Computed values

A neutral N atom on As's site in clean GaAs(111)B-2×2 (1.66 nm² cell) was studied in RPBE//r2SCAN+rVV10 (remark: r2SCAN+rVV10 missed its lab check), where its energy of segregation from the 5th atomic layer into an adatom's place (negative when favoured) equals 0.77 eV, its segregation energy to an adatom-bearing site of the outermost atomic layer from the fifth (negative values favor segregation) equals 0.03 eV, its segregation energy from the fifth atomic layer to a threefold top-layer site (negative if favourable) equals -0.29 eV and its segregation energy E_seg in the third atomic layer relative to the fifth (negative if favourable) equals -0.42 eV.

A substitutional N impurity at the O site complexed with a substitutional N impurity at the O site in alpha-quartz GeO₂ in P3₁21, No. 152 (charge +1, C1 symmetry, atom: one of the defect's two N, with 1 N and 2 Ge as neighbours) was studied in DFT-r2SCAN, where its largest principal self-force constant with all other atoms frozen equals 39.1 eV/Å², its second-largest eigenvalue of the single-atom Hessian (all other atoms frozen) equals 24.7 eV/Å² and its self-force constant along the softest principal axis with the rest of the lattice frozen equals 4.71 eV/Å².

An In atom (bonded to 5 O; to 6 O without the defect; 1.91 Å from the defect) at an O vacancy with one H 3.1 Å away (charge -1; as H on metal; the missing O was bonded to 4 In; the metals nearest to the vacant site are In at 1.7 Å, In at 1.9 Å, In at 2.2 Å, In at 3.1 Å and In at 3.7 Å) in amorphous In-Ga-Zn-O (In:Ga:Zn = 10:1:1) was studied in LAK on r2SCAN geometries (remark: such values missed their lab check, which had only other elements; a learned potential made the glass; it may ionize in a larger cell; metals trap two of the electrons, and in HSE06 such forms are almost never as stable as charge +1), where its ¹¹⁵In NMR quadrupolar coupling parameter C_Q equals -239 MHz.

The etch step (*O)3Si(CH3) + HF(g) + H2O(g) → (*O)3SiF + CH4(g) + H2O(g) (HF replacing CH3, with H2O as the proton's relay) on α-cristobalite SiO₂(101) with 4.9 Si-CH₃ per 100 Å² (in-plane cell area of 1.63 nm²) was studied in HSE06-D3(BJ)//r2SCAN+rVV10 with a ωB97M-V cluster correction (remark: not checked against measurements), where its energy change on co-adsorbing the two unreacted molecules (negative means bound) equals -0.81 eV, its net energy change from isolated reactants to isolated products equals -1.57 eV, its adsorbed product complex energy with respect to the isolated reactants equals -1.96 eV and its combined desorption energy of the two volatile products equals 0.39 eV.

the aqueous cleavage of the Si-O bond of Si(OH)3-OH by HF (4 further explicit waters, etchant at 1 mol/L, associative path) was studied in r2SCAN-D4/SMD//B3LYP-D4 (remark: this method missed its lab check; in ωB97M-V/SMD it lies below a neighboring minimum, so is no barrier from that side), where its ΔG‡(TS2, H transfer) measured from the separated reactants at 25 °C equals 17.1 kJ mol⁻¹.

A surface O atom (bonded to H and Hf, and to Ga of the adsorbate; accepting an H bond from O; 0.3 Å below the adsorbate-free surface's top heavy atom) beside the adsorbed product of the step O-H* + GaMe3 → O-GaMe2* + CH4 on HfO₂(-111) (monoclinic, hydroxylated, 2.3 terminal OH + 2.3 bridging OH + 2.3 H₂O per nm²) (adsorbed at an areal density of 0.76/nm²) was studied in PBEsol ΔSCF on r2SCAN+rVV10 geometries (remark: its lab check passed, but had no case like this; the product may have lower forms), where its O 1s BE (vs. E_vac of the adsorbate-free surface, one-point calibration to experiment) equals 536.62 eV and its O 1s core-level shift with respect to the substrate line equals 1.74 eV.

Within r2SCAN+rVV10, a wurtzite Al₀.₆₇Sc₀.₃₃N(0001) thin-film capacitor with its top and bottom Pd(001) electrodes shorted together (8-cation-layer monodomain film, minority cations ordered in zigzag chains, sharp interfaces, fcc Pd electrodes strained to the film lattice, layer index increasing in the direction of the polarization) (remark: not checked against measurements; the electrode is strained by up to 6.7%; an electrode reconstructed) is found to have a mean Bader charge per cation in cation plane 7 of 2.23 e and a mean Bader charge per cation in cation plane 8 of 2.16 e.

C on As's site next to Te on As's site in zinc-blende GaAs in F-43m (charge 0, Cs symmetry, local vibrational mode: the highest of 3, mainly a stretch of Ga-C) was studied in RPBE at r2SCAN's lattice, where its harmonic frequency calculated in the 64-atom host supercell with one k-point equals 577 cm^-1.